Computed values

We ran SevenNet-l3i5+D3(BJ) (machine-learned potential) on CdSbI in P2$_{1}$/m, #11 (remark: doubtful: it relaxed to a cell whose proportions differ from the given one's by over 8%) and found that its E$_{form}$ is -0.37 eV atom⁻¹.
When a Ga-on-Hg substitution (site 1 of 2) in ZrHg$_{3}$Se$_{2}$Cl$_{6}$ in P2$_{1}$/c, #14 (8.33% Ga doping) is calculated with r2SCAN+rVV10, the theoretical widest band gap in the vicinity of the Fermi level is 2.019 eV and the theoretical HOMO-LUMO energy gap ΔE$_{HL}$ is 0.353 eV.
We ran HSE06 hybrid DFT on the (101) surface of Rh5Zn in P4/mmm (7.8 Å film) (remark: doubtful: it includes the strain energy of another functional's geometry) and found that its surface energy σ is 2.24 J/m^2.
We ran r2SCAN meta-GGA on a neutral vacant vanadium site (site 3 of 3) in potassium vanadium sulfide (KV$_{5}$S$_{8}$) in C2/m, #12 (relative to the pure elements, supercell of 28 atoms) and found that its formation energy is 3.34 eV.
When P substituting for S (site 4 of 4) in PbZnS2 in P3m1 (1 in 16) is calculated with HSE06+D3(BJ) (remark: doubtful: it includes the strain energy of another functional's geometry), the substitution energy is 1.37 eV.
We ran r2SCAN+D3(BJ)-ATM on the (010) face of cadmium mercury oxide (Cd$_{3}$HgO$_{4}$) in Pmn2$_{1}$, #31 (12.7 Å slab) and found that its VBM depth below vacuum is 5.91 eV.
When the (110) face of intermetallic FeCo$_{4}$Ni$_{8}$ in C2/m, #12 (9.5 Å slab) is calculated with BEEF-vdW (remark: doubtful: it includes the strain energy of another functional's geometry), the surface energy σ is 2.47 J/m^2.
We ran DFT (PBEsol) on the (001) face of intermetallic CoPt$_{2}$ in I4$_{1}$/amd, #141 (5.7 Å slab) and found that its surface energy σ is 2.79 J/m^2.
When a Zn-on-Si substitution in yttrium silicide (YSi$_{2}$) in P6/mmm, #191 (1/16 substitution) is calculated with HSE06 hybrid DFT (remark: doubtful: it includes the strain energy of another functional's geometry), the substitution energy is -0.83 eV.
When a Rh-on-Zn substitution in chalcopyrite ZnSiP$_{2}$ (1/8 substitution) is calculated with GAM (remark: doubtful), the total spin moment m$_{s}$ of the cell is 0.325 Bohr magnetons and the maximum local spin moment is 0.125 Bohr magnetons.
When D022 Al$_{3}$V is calculated with rMS-RPBEl, the density of states N(E) averaged over approximately E$_{F}$ ± 0.4 eV is 0.261 states/eV per atom.
We ran HISS on Pb$_{3}$MgS$_{3}$Se in Cm, #8 and found that its theoretical bandgap is 1.49 eV.
When the (110) surface of Pb7S3Se4 in C2/m (8.3 Å film) is calculated with DFT (PBEsol), the conduction band minimum below the vacuum level is 3.84 eV.
We ran r2SCAN meta-GGA on the (001) surface of ZrPtPd2 in Cmcm (4.6 Å film) and found that its mean nearest-neighbour (NN) spacing is 2.659 Å, its slab thickness d between the centres of the outermost atoms is 2.376 Å and its shortest interatomic distance is 2.611 Å.
When the (11$\bar{2}$0) face of intermetallic Co$_{3}$Ag in P$\bar{6}$m2, #187 (5.2 Å slab) is calculated with r2SCAN meta-GGA, the density of states N(E) averaged over approximately E$_{F}$ ± 0.2 eV is 0.775 states/eV per atom and the maximum local spin moment is 2.081 Bohr magnetons.
When an ultrathin sheet of Sb$_{6}$STe$_{8}$ is calculated with r2SCAN meta-GGA, the a-axis length is 7.359 Å, the lattice parameter b is 12.75 Å and the distance between the outermost atomic planes is 7.443 Å.
When a Fe-on-Ni substitution (4-fold site) in polydymite (Ni$_{3}$S$_{4}$) (8.33% Fe doping) is calculated with optB86b-vdW, the density of states N(E) averaged over approximately E$_{F}$ ± 0.4 eV is 0.602 states/eV per atom.
We ran r2SCAN meta-GGA on Cd$_{2}$SeS in Pmc2$_{1}$, #26 and found that its directionally averaged hole effective mass (harmonic mean) is 0.350 m0.
When the (100) surface of Mg2ZnS2Se in Cmc21 (17.9 Å film) is calculated with HSE06 hybrid DFT, the mean nearest-neighbour (NN) spacing is 2.393 Å, the slab thickness d between the centres of the outermost atoms is 16.18 Å and the shortest interatomic distance is 2.315 Å.
When PbGe3Sn8S8Te2Se2 in Cm is calculated with r2SCAN meta-GGA, the electron effective mass m* is 0.51 m0.
We ran BEEF-vdW on intermetallic CaIrGaAl in R3m, #160 (remark: doubtful: it includes the strain energy of another functional's geometry) and found that its E$_{form}$ is -0.57 eV atom⁻¹.
When a neutral vacant Ga site (next to 6 Ga and 6 Mo) in titanium molybdenum gallium carbide (TiMo$_{3}$Ga$_{2}$C$_{2}$) in P3m1, #156 (32-site supercell) is calculated with DFT (PBEsol), the density of states N(E) averaged over approximately E$_{F}$ ± 0.4 eV is 0.481 states/eV per atom.
When the (100) face of HgCd$_{4}$SSe$_{4}$ in Imm2, #44 (8.6 Å slab) is calculated with DFT (PBEsol), the conduction band minimum below the vacuum level is 4.50 eV.
We ran PET-OMat-S (machine-learned potential) on the (110) face of intermetallic TiTa$_{4}$Mo$_{5}$ in P4/mmm, #123 (9.0 Å slab) and found that its surface energy σ is 2.45 J/m^2.
We ran DFT (PBEsol) on PtSnS$_{3}$Se in C2/m, #12 and found that its theoretical widest band gap in the vicinity of the Fermi level is 0.606 eV and its theoretical HOMO-LUMO energy gap ΔE$_{HL}$ is 0.606 eV.
We ran r2SCAN meta-GGA on Mo$_{3}$TiC$_{2}$N$_{2}$ in P$\bar{6}$m2, #187 and found that its density of states N(E) averaged over approximately E$_{F}$ ± 0.4 eV is 0.505 states/eV per atom.
We ran optB88-vdW on hafnium telluride (HfTe) in P4/nmm, #129 and found that its theoretical bandgap is 0.00 eV.
When SnSi$_{3}$Se$_{8}$ in C2, #5 is calculated with HSE06 hybrid DFT, the cell volume per atom is 28.4 A^3/atom.
We ran HSE06 hybrid DFT on the (010) surface of KTl2Br3 in Immm (6.5 Å film) and found that its VBM depth below vacuum is 6.04 eV.
When a neutral Co-on-Cu antisite in CoCu2Al4 in R-3m (28-atom cell) is calculated with SCAN+rVV10, the density of states N(E) averaged over approximately E$_{F}$ ± 0.4 eV is 0.410 states/eV per atom, the electron spin polarization in an energy window around E$_{F}$ is -20.05 %, the total spin moment m$_{s}$ of the cell is 4.15 Bohr magnetons and the maximum local spin moment is 1.077 Bohr magnetons.
When an ultrathin sheet of PtSSe in C2/m, #12 (3 monolayers) is calculated with HSE12, the VBM depth below vacuum is 5.88 eV.
When zirconium palladium platinum germanide (Zr$_{4}$Pd$_{3}$PtGe$_{4}$) in Pm, #6 is calculated with optB88-vdW (remark: doubtful: it includes the strain energy of another functional's geometry), the E$_{form}$ is -0.90 eV atom⁻¹.